Task: estimate the rev-vdW-DF2 result for [CH3][N]1[SiH]2[N]([CH3])[C]12[CH3] adsorbed on Ni/Si-terminated NiSi(010) (axes b < a < c) (remark: a pose with a barely broken bond is lower; some starts fell apart, so it may be short-lived).
Answer: Si–C bond length in the adsorbate 2.33 Å and adsorbate C–C bond length 1.51 Å